First-principles data

## the gas-phase dissociation YCp2H⁻ → YCpH + Cp⁻
ωB97M-V//ωB97X-D3(BJ) results
remark: not checked against measurements
energy of dissociation at 0 K: 3.07 eV

## WCl6(gas) + B2H6(gas) → W(solid) + 2 BCl3(gas) + 3 H2(gas)
ωB97M-V with measured sublimation enthalpies results
remark: this method missed its lab check
reaction enthalpy at 298 K: -3.37 eV